Simulation summary

bare Cu(111), reaction HfCp2Me2 → Hf(C5H5)2Me* + Me* (HfCp2Me2 = bis(cyclopentadienyl)dimethylhafnium) at a full inhibitor layer of 3-hexyne (bound by hexyne → C6H9* + ½ H2; 2.7 per nm²), 1.48 nm² cell, gas at 10 Pa by transition-state theory on r2SCAN+rVV10 (remark: not checked against measurements; from a constrained structure, not a true saddle; the inhibitors move aside, over an unknown barrier; with estimated vibrations) -> Arrhenius activation energy of the reaction from the adsorbed state (250 °C) 1.61 eV, log10 of the prefactor of the reaction from the adsorbed state in s⁻¹ (250 °C) 12.0, log10 of the rate constant of the reaction from the adsorbed state in s⁻¹ (250 °C) -3.4, log10 of the forward rate per site in s⁻¹, ignoring the reverse reaction (250 °C) -12.6